[WC] WSSe, sheet: VBM depth below vacuum = 5.4 eV
[DFT-PBEsol] ordered MoSeS₀.₅Te₀.₅, two-dimensional structure (remark: doubtful): VBM depth below vacuum = 5.0 eV
[RPBE] SnPtTe₄, two-dimensional structure, in-plane strain: +1.2%, biaxial: VBM depth below vacuum = 4.9 eV
[HSE06@PBE] MoO2Br2, sheet: VBM depth below vacuum = 7.7 eV
[DFT-PBEsol] AlN, sheet: VBM depth below vacuum = 5.4 eV
[DFT-PBEsol] GaS (gallium(II) sulfide), two-dimensional structure, uniaxially strained in-plane by +1.5%, normal to a shortest lattice vector, remaining dimensions unchanged: VBM depth below vacuum = 6.2 eV
[DFT-PBEsol] ordered In₀.₅Ga₀.₅S, two-dimensional structure, uniaxial strain εxx = +0.5%, x ∥ shortest lattice vector: VBM depth below vacuum = 6.2 eV
[DFT (LDA)] BiAs₂SbSe₃Te₃, two-dimensional structure (remark: doubtful): VBM depth below vacuum = 5.5 eV